DFT results

At the HSE level, the (100) surface of Cs2RhF4Cl2 (I4/mmm) (10.4 Å film) shows a surface energy per unit area of 0.12 J m⁻².